* orthorhombic Al2 Cu9 In1 (space group Immm, No. 71): LDA (remark: doubtful: it includes the strain energy of another functional's geometry) energy of mixing from Cu3Al and Cu3In in the Fm-3m structure 1.630 meV/atom